At the r²SCAN+D3(BJ)-ATM level, triclinic Au2SnGeAs2 [P1, No. 1] shows an energy relative to the composition-weighted average of AuSnAs and AuGeAs in their C2 forms of 11.84 meV per atom.